Simulation summary

derived from a search for surface states (r2SCAN) run on alpha-Ga2O3 in R-3c, #167 finished: share of the crystal's semilocal gap that the face keeps = 100 %
derived from a search for surface states (r2SCAN) run on thoreaulite (Ta2SnO6) finished: share of the crystal's semilocal gap that the face keeps = 100 %
derived from a search for surface states (r2SCAN) run on Nb4Ti3Ba8O24 in P3m1, #156 (remark: a learned potential puts a cut that couldn't be used 0.31 J/m² lower) finished: share of the crystal's semilocal gap that the face keeps = 93 %
derived from a search for surface states (r2SCAN) run on Sr3Ge2O7 in I4/mmm, #139 finished: share of the crystal's semilocal gap that the face keeps = 100 %
derived from a search for surface states (r2SCAN+rVV10) run on BaLaAgTe3 in Pnma (remark: may differ on a face or cut of like energy) finished: share of the crystal's semilocal gap that the face keeps = 76 %
derived from a search for surface states (r2SCAN) run on scheelite-type HfGeO4 finished: share of the crystal's semilocal gap that the face keeps = 91 %
derived from a search for surface states (r2SCAN) run on γ-Ca2SiO4 in Pnma, #62 finished: share of the crystal's semilocal gap that the face keeps = 76 %
derived from a search for surface states (r2SCAN+rVV10) run on ordered In0.75Al0.25P in I-42m, #121 (remark: may differ on a face or cut of like energy) finished: share of the crystal's semilocal gap that the face keeps = 87 %
derived from a search for surface states (r2SCAN+rVV10) run on hexagonal GaInO3 in P6_3/mmc, #194 finished: share of the crystal's semilocal gap that the face keeps = 67 %
derived from a search for surface states (r2SCAN) run on cubic pyrochlore Ta2Ca2O7 (remark: a learned potential puts a cut that couldn't be used 0.16 J/m² lower) finished: share of the crystal's semilocal gap that the face keeps = 81 %
derived from a search for surface states (r2SCAN) run on GaCu2BSe4 in I-4, #82 (remark: may differ on a face or cut of like energy) finished: share of the crystal's semilocal gap that the face keeps = 100 %
derived from a search for surface states (r2SCAN+rVV10) run on CuSe3Br in Pmna (remark: may differ on a face or cut of like energy) finished: share of the crystal's semilocal gap that the face keeps = 99 %
derived from a search for surface states (r2SCAN) run on monoclinic AlNbO4 in C2/m (remark: may differ on a face or cut of like energy) finished: share of the crystal's semilocal gap that the face keeps = 91 %
derived from a search for surface states (r2SCAN) run on pyrochlore Sn2Bi2O7 (remark: the crystal distorts in a learned potential) finished: share of the crystal's semilocal gap that the face keeps = 75 %
derived from a search for surface states (r2SCAN) run on PbAg3P7 in P2_1/m, #11 (remark: may differ on a face or cut of like energy; a narrow gap among heavy atoms, without spin-orbit coupling) finished: share of the crystal's semilocal gap that the face keeps = 19 %
derived from a search for surface states (r2SCAN) run on CaCN2 in R-3m, #166 finished: share of the crystal's semilocal gap that the face keeps = 96 %
derived from a search for surface states (r2SCAN) run on gamma-Si3N4 (remark: may differ on a face or cut of like energy) finished: share of the crystal's semilocal gap that the face keeps = 9 %
derived from a search for surface states (r2SCAN) run on TlSbO3 in R-3, #148 finished: share of the crystal's semilocal gap that the face keeps = 99 %
derived from a search for surface states (r2SCAN) run on Y3ScO6 in Ia-3 finished: share of the crystal's semilocal gap that the face keeps = 85 %
derived from a search for surface states (r2SCAN) run on AlInCu2S4 in I-4, #82 (remark: may differ on a face or cut of like energy) finished: share of the crystal's semilocal gap that the face keeps = 100 %
derived from a search for surface states (r2SCAN) run on CuDyOSe in P4/nmm, #129 (remark: may differ on a face or cut of like energy; 4f levels left out) finished: share of the crystal's semilocal gap that the face keeps = 74 %
derived from a search for surface states (r2SCAN+rVV10) run on Ag2SiS3 in P2_1/c, #14 finished: share of the crystal's semilocal gap that the face keeps = 100 %
derived from a search for surface states (r2SCAN) run on SrCrO4 in P21/c (remark: may differ on a face or cut of like energy) finished: share of the crystal's semilocal gap that the face keeps = 95 %
derived from a search for surface states (r2SCAN) run on BeGeN2 in Pmc2_1, #26 finished: share of the crystal's semilocal gap that the face keeps = 99 %